First-principles data

crystal & symmetry & case & method & remark & electron affinity [eV] \\
\hline
ordered SnS$_{1.25}$Se$_{0.75}$ & No. 156 & isolated sheet, 2 monolayers & PBE+D3(BJ) & doubtful & 5.12 \\
(010) ordered Sc$_{0.5}$In$_{0.5}$N surface & No. 59 & d$_{slab}$ = 9.1 Å & DFT-HSE06 & - & 2.25 \\
(11$\bar{2}$0) ordered Ga$_{0.5}$Al$_{0.5}$N surface & No. 156 & d$_{slab}$ = 6.2 Å & HSE06@PBE & - & 3.07 \\
WSSe & No. 6 & isolated sheet, 3 monolayers & PBE+D3(BJ) & doubtful & 3.33 \\
BaLaBi & Imm2 & (010) surface, 5.2 Å film & DFT-PBE & - & 2.38 \\
ordered GaSe$_{0.5}$S$_{0.5}$ & - & isolated sheet & DFT-PBE & doubtful & 3.90 \\
In3GaTe2Se2 & C2 & (100) surface, 4.1 Å film & DFT-PBEsol & - & 4.05 \\
Sb$_2$S$_3$ & No. 166 & isolated sheet, 2 monolayers & r2SCAN+D3(BJ) & - & 5.05 \\
PbSe & - & (110)-oriented slab, ≈13 Å thick, Pb → Cd substitution at the outermost Pb sites & r2SCAN+rVV10 & - & 4.76 \\
(110) ZrGeTe$_4$ surface & No. 36 & d$_{slab}$ = 3.8 Å & DFT-PBE & - & 3.83 \\
(11$\bar{2}$0) ordered InAs$_{0.5}$Sb$_{0.5}$ surface & No. 156 & d$_{slab}$ = 8.9 Å & DFT-HSE06 & - & 3.75 \\
Sn$_2$ZnO$_3$ & - & V$_{\mathrm{O}}$[0] center (next to 1 Sn and 3 Zn) in a sheet, 36 atoms/cell & DFT-r2SCAN & doubtful: it relaxed to a cell whose proportions differ from the given one's by over 8% & 2.89 \\